First-principles data

compound & case & theory & remark & result \\
\hline
the reaction Al(CH3)2Cl* → Al(CH3)Cl* + CH3* on Al/Ni-terminated NiAl(110) precovered with 22.4 Ni per nm² & 0.94 nm² cell & optB88-vdW//rev-vdW-DF2 & the same calculation in rev-vdW-DF2 missed its lab check on clean surfaces' barriers; the surface itself rearranges & TS energy vs. gas-phase reactant -2.22 eV; transition-state energy relative to that on the clean surface, both referenced to the gas phase -1.30 eV \\
reaction Ru(C6H6)(chd)* → Ru(C6H6)* + chd* on Ru(10-15) precovered with 5.9 CO per nm² & 1.69 nm² cell, chd: 1,3-cyclohexadiene & r2SCAN+rVV10//rev-vdW-DF2 & the same calculation in rev-vdW-DF2 missed its lab check on clean surfaces' barriers; the barrier may be too high, as the path starts above the reactants' lowest state; any barrier to entering the layer is left out; DFT didn't follow the whole path & TS energy vs. gas-phase reactant -2.96 eV \\
reaction Ir(cod)(Cp)* → Ir(cod)* + (Cp)* on Ir(211) & cod: 1,5-cyclooctadiene & optB88-vdW//rev-vdW-DF2 & the same calculation in rev-vdW-DF2 missed its lab check; the path may rise further; only an estimate, as no saddle converged & TS energy vs. gas-phase reactant -2.63 eV \\
elementary step CH$_3$OH* → CH$_3$O* + H* over Mo(321) in the presence of 1.2 adsorbed PhEt molecules per nm² & 1.67 nm² cell, PhEt: ethylbenzene & r2SCAN+rVV10//rev-vdW-DF2 & the same calculation in rev-vdW-DF2 missed its lab check on clean surfaces' barriers; any barrier to entering the layer is left out & TS energy vs. gas-phase reactant -0.74 eV \\
O$_2$(ads) → 2 O(ads) on the Rh(211) surface with a preadsorbed hfac coverage of 1.7 nm⁻² & 1.78 nm² cell, hfac: hexafluoroacetylacetonate & RPBE//rev-vdW-DF2 & the layer has a lower arrangement that the search missed; the search may have missed a lower arrangement of the layer; any barrier to entering the layer is left out & TS energy vs. gas-phase reactant -1.03 eV \\
SiH$_3$CH$_3$* dissociation to SiH$_2$CH$_3$* + H* on the (111) face of Si-terminated CoSi$_2$ carrying 3.4 acetylacetonate per nm² & 1.49 nm² cell, acac: acetylacetonate & rev-vdW-DF2 & this method missed its lab check on clean surfaces' barriers; the layer has a lower arrangement that the search missed & TS energy vs. gas-phase reactant 0.87 eV \\
the reaction Cu(hfac)(cod)* → Cu(CF3C(O)CC(CF3)O)(cod)* + H* on Al-terminated θ-CuAl2(001) precovered with 3.8 C2H5 per nm² & 1.83 nm² cell, cod: 1,5-cyclooctadiene, hfac: hexafluoroacetylacetonate & rev-vdW-DF2 & this method missed its lab check on clean surfaces' barriers; the surface itself rearranges; the layer rearranges into a higher form than its reference, and a lower one may exist & TS energy vs. gas-phase reactant 0.07 eV \\
Si$_2$Cl$_6$(ads) → SiCl$_2$SiCl$_3$(ads) + Cl(ads) on Mo$_3$Si(110) (Si termination, F precoverage 14.8 nm⁻²) & 1.35 nm² cell & rev-vdW-DF2 & this method missed its lab check on clean surfaces' barriers; the layer has a lower arrangement that the search missed; the surface itself rearranges; counts from the reactant's rearranged layer; the top may be too high, as its layer is in a higher form than the reactant's; may include a further rebuilding of the surface; a lower path may have been missed & TS energy vs. gas-phase reactant 2.03 eV \\